crystal & space group & theory & ⟨d$_{NN}$⟩ (Ga site, 12-fold coordination) [Å] \\
\hline
Sc5Ga4 & C2/m & r²SCAN & 3.063 \\